DFT results

| crystal | space group | case | functional | remark | E_surf [J m⁻²] |
|---|---|---|---|---|---|
| Zn3AuIr2(110) surface | P4/mmm, no. 123 | 8.7 Å thick film | r2SCAN+SOC | doubtful: it includes the strain energy of another functional's geometry | 1.57 |
| Mo2Ta5(0001) surface | R-3m, no. 166 | 19.5 Å thick film | GGA-PBEsol | - | 3.50 |
| MgV4GaC2 | P-6m2 | (11-20) surface, 4.4 Å film | HSE | doubtful: it includes the strain energy of another functional's geometry | 2.38 |
| SnAg2Y2(100) surface | P4/mbm, no. 127 | 3.8 Å thick film | PET-OMat-S (machine-learned potential) | - | 0.87 |
| K3Cl2I(11-20) surface | P-3m1, no. 164 | 9.2 Å thick film | r²SCAN | - | 0.24 |
| Sn4Ru(110) surface | Ccce, no. 68 | 8.2 Å thick film | GGA-PBEsol | - | 0.89 |
| CsKNa2Te2 | P-3m1 | (11-20) surface, 10.7 Å film | GGA-PBEsol | - | 0.30 |
| Cu5Ni6Ta(001) surface | P2/m, no. 10 | 6.1 Å thick film | HSEsol | doubtful: it includes the strain energy of another functional's geometry | 1.79 |
| Sc4AsSe4 | I4/m | (110) surface, 18.0 Å film | r²SCAN | - | 0.95 |
| ordered Hg0.6Zn0.4Te(010) surface | Imm2, no. 44 | 11.2 Å thick film | LDA | doubtful: it includes the strain energy of another functional's geometry | 0.27 |
| Rb2Se5(010) surface | C2/m, no. 12 | 17.0 Å thick film | PET-OMat-S+D3(BJ) (machine-learned potential) | - | 0.39 |
| MoV3(110) surface | Fm-3m, no. 225 | 6.4 Å thick film | HSE | doubtful: it includes the strain energy of another functional's geometry | 2.87 |